We ran r2SCAN meta-GGA on the inner-shell 3d electrons of Ru atoms in Y6Ru5Rh [No. 65] (reference: ruthenium, in space group 194) and found that its binding energy from the Fermi level is 278.48 eV, its binding energy shift is -1.52 eV, its initial state part of the shift is -1.72 eV and its screening part of the shift is 0.20 eV.
When La3AuSnS7 [No. 173] is calculated with r2SCAN meta-GGA, the powder d is 7.77 pm/V, the largest d with pump and harmonic polarised alike is 9.06 pm/V and the Miller ratio is 0.035 pm/V.
When Ti2InN [No. 194] is calculated with r2SCAN meta-GGA, the compliances at 0 K (S11 + S12) is 4.27 1/TPa, the compliances at 0 K (S13) is -1.71 1/TPa and the compliances at 0 K (S33) is 5.25 1/TPa.
When PdIrF6 [No. 148] is calculated with r2SCAN meta-GGA (remark: without LO-TO splitting), the highest zone-center phonon is 578 cm-1.
We ran r²SCAN+rVV10 on LaSeF [No. 62] and found that its mean phonon frequency (La) is 120 cm-1, its mean phonon frequency (Se) is 125 cm-1 and its mean phonon frequency (F) is 244 cm-1.
When MgH2P2O6·4H2O [No. 2] is calculated with r²SCAN and r²SCAN+rVV10, the static dielectric constant is 5.
We ran r2SCAN meta-GGA on MnP-type PtGe and found that its mean linear thermal expansion (1000 K) is 12.4 ppm/K.
When Ca3EuBr8 [No. 166] (evaluated at temperature T = 300 K) is calculated with r²SCAN+rVV10, the lattice thermal conductivity (a) is 2.0 W/(m K) and the lattice thermal conductivity (b) is 2.0 W/(m K).